Calculated properties

- ordered Mg0.5Zn1.5MnSe3 [P-62m]: SevenNet-0 (machine-learned potential) (remark: doubtful: the cell and its end members may not have kept one structure) energy of mixing from MgMn5Se6 and MgZn5Se6 in the P-62m structure -13.25 meV/atom